Simulation summary

Task: estimate the PBE result for Pt/Ir/Pt(111) at +1% strain.
Answer: lowest exchange energy with the second layer 0.31 eV, overpotential of oxygen reduction 0.816 V, overpotential of hydrogen evolution 0.27 V and dissolution potential 1.38 V

Task: estimate the GGA-PBEsol result for LaNi2Ge2 (space group I4/mmm).
Answer: formation energy -0.73 eV per atom